Sc4Ga3Si (space group Pmm2), ion: Ga, by: vacancy, directions: 1; a learned potential (on structures that it relaxed and DFT didn't); migration barrier for Ga by vacancies along the easiest path, by a learned potential: 0.30 eV